| formula | symmetry | theory | ΔH_f [eV/atom] |
|---|---|---|---|
| CaCoAl₄As₂ | R3̄m, #166 | r2SCAN | -0.7 |